DFT results

- inner-sphere complexation of [Fe(H2O)6]²⁺ with Br⁻ in water to give [FeBr(H2O)5]⁺ and H2O: ωB97M-V/C-PCM//B3LYP-D4 with no outer waters (remark: the same calculation in ωB97M-V/SMD missed its lab check) log10 of the binding constant at 25 °C 5.0
- carbon interstitial close to the amorphous HfO2/amorphous InGaZn4O7 interface, 1.1 Å into the amorphous InGaZn4O7 from interface 2, bonded to 3 O at charge +4, bonded to 1 In + 2 O at charge 0, Fermi level at the VBM of amorphous InGaZn4O7, against graphite: HSE (remark: one site in one model; its depth differs with its charge; not checked against measurements) formation energy (charge +3) -5.25 eV, formation energy (charge +2) -3.18 eV
- monolayer of In2SSe2 adopting the α-In2Se3 structure, layer sequence Se–In–S–In–Se from top to bottom, in a form with sixfold metals and the middle anion centred (AbCaB), on the polar form's lattice: r2SCAN+rVV10 (remark: not checked against measurements) energy relative to the polar form 167.10 meV per 5-atom cell
- β-Si3N4 [P63/m], Ge_Si-P_Si complex, net spin 0 μB at charge +1 and 1 μB at charge 0: r²SCAN (remark: one charge is never the lowest (negative U); from an extrapolated curve; such barriers missed their lab check, and real ones can be far lower) classical capture barrier from the configuration-coordinate curves (electron capture at charge +1) 0.01 eV
- short-circuited Pt/PbTiO3/Pt heterostructure (tetragonal P4mm film, all layers (001)-oriented), 17 cation planes thick, ending in PbO, fcc Pt strained to fit the film, abrupt single-domain model, with Ba in place of all the outermost cations at its top interface, polarized toward the top interface: r2SCAN+rVV10 (remark: not checked against measurements; carriers spilled into the film in r2SCAN+rVV10, so barriers and fields reflect a pinned band edge, not the interface) out-of-plane electric field in the film (negative if it opposes the polarization) -3.8 MV/cm
- Ta2N [P-31m], boron hopping between interstitial positions, at rest B takes a site of N and pushes that atom out: r²SCAN (remark: not checked against measurements; the lowest interstitial has a host atom off its site, which may take a high barrier to reach; in the undisturbed crystal it would dissolve less, bind to vacancies more strongly and perhaps move faster; reaching this path from the most stable site may cost more) migration barrier for diffusion in three dimensions (without zero-point energy) 3.58 eV, migration barrier for diffusion in three dimensions (with zero-point energy) 3.53 eV
- MgZnSe2 [P-4m2], C_Zn, an ordered alloy: r2SCAN+rVV10 distance from the C atom to its nearest neighbour, Se (charge +1) 2.00 Å, displacement of the C atom from the lattice site (charge +1) 0.35 Å, distance from the C atom to its nearest neighbour, Se (charge -1) 1.99 Å, displacement of the C atom from the lattice site (charge -1) 1.68 Å, distance from the C atom to its nearest neighbour, Se (charge -2) 1.88 Å, displacement of the C atom from the lattice site (charge -2) 1.98 Å
- hexagonal WSe2 (2H, P63/mmc) with 6.25% O occupancy of the Se site (2.0×10²¹ O atoms/cm³), bulk layered crystal, periodic array of neutral dopants, at the undoped r2SCAN+rVV10 lattice, no spin-orbit coupling: TASK on r2SCAN+rVV10 geometries (remark: not checked against measurements) shift of the valence band edge on doping (aligned at the host's cores) 0.182 eV, spectral weight kept by the valence band edge 84 %, share of the valence band edge on O 7.8 %, shift of the conduction band edge on doping (aligned at the host's cores) 0.122 eV, spectral weight kept by the conduction band edge 89 %, share of the conduction band edge on O 1.2 %
- Al(CH3)ClF* → Al(CH3)Cl* + F* step on Al-terminated D0₂₃-ZrAl3(110): r2SCAN+rVV10//rev-vdW-DF2 (remark: this method puts whole depositions too far uphill) reaction energy (each species adsorbed separately) 0.30 eV
- TiO2(101) (anatase, clean surface), O atom (bonded to H and C, and to Ti of the surface; donating an H bond to O) of intact adsorbed acetylacetone (enol), coverage 0.86 per nm²: r2SCAN on r2SCAN+rVV10 geometries Bader charge of O (ground state) -1.24 e, Bader charge of O (with the core hole, counting its charge) -0.77 e, adsorbate's gain of Bader electrons with the core hole (which overstates the charge transfer) 0.11
- clean gold (111) surface, ordered monolayer of the alkyne C6H10 (R-C≡CH → RCC* + ½ H2, R = butyl), 3.92 molecules per nm², 2 per cell: optB88-vdW on rev-vdW-DF2 geometries (remark: this kind of calculation missed its lab check; such changes were mostly too negative; noisy by about 0.05 eV; without the herringbone reconstruction) change in work function on coating -2.04 eV
- hydroxylated monoclinic ZrO2(-111) surface (4.5 bridging OH/nm²), surface O atom (bonded to 3 Zr, and to Hf of the adsorbate; 0.8 Å below the adsorbate-free surface's top heavy atom) beside intact adsorbed HfCp(NMe2)3, coverage 0.75 per nm²: HSE06 ΔSCF on r2SCAN+rVV10 geometries (remark: its lab check passed, but had no case like this; partly dissociated, with a bond stretched by over 18%; at best metastable, as a reacted form is lower; a bond of the surface opens) core-level O 1s binding energy (from the vacuum level of the adsorbate-free surface, calibrated to one measured line) 534.44 eV, core-level O 1s binding-energy shift (relative to the substrate's own line) -0.19 eV